Calculated properties

PtSSe-on-ZrS₂ heterobilayer at a fractional upper-layer shift of 5/6 of the long unit-cell diagonal from the AbC CbA registry, PtSSe ordered S-Pt-Se bottom to top, upper-case anion and lower-case cation sites, lettered from below, strained to a common lattice, AbC AcB located at 1/3
functional: r²SCAN+rVV10
remark: not checked against measurements
E_tot − E_tot(AbC AcB stacking): 53.65 meV per unit cell
interlayer distance between facing atomic planes: 3.337 Å
electrostatic potential step Δφ across the slab (vacuum above minus below): 771.9 mV